First-principles data

rutile stannic oxide, Mg atom occupying a Sn lattice site, charge +1, spin 3/2, about Cs symmetry, nucleus: Sn with 6 O at 2.00 to 2.18 Å, 2.18 Å from the atom with the most spin, mean of 2 alike | PBEsol on HSE06 geometries (remark: a lower, rearranged state exists; the ground state is unsure; not a gapped ground state in this method; the isotropic part lacks core polarization) | isotropic component of the tin-119 hyperfine tensor 68.1 MHz | axial component b of the tin-119 hyperfine tensor (A∥ = A_iso + 2b) 1.57 MHz